crystal, symmetry, theory, remark, total magnetic moment per atom [μB per atom]
RbLiNd2Mo4O16, C2/c, r2SCAN, 4f moments left out, 0.00
high-temperature tetragonal niobium oxyphosphate, -, HSE06, -, 0.00
RbYHf2O6, P4/mmm, r2SCAN+rVV10, -, 0.00
Al3BC3, #161, r2SCAN, -, 0.00
ScNbSi, #129, r2SCAN, the magnetic order is undecided, 0.20
AuC12F23, #1, rev-vdW-DF2, -, 0.00
Y3Si6N11, #100, HSE06, -, 0.00
strontium tantalum oxynitride (SrTaO2N), #63, r2SCAN+rVV10, -, 0.00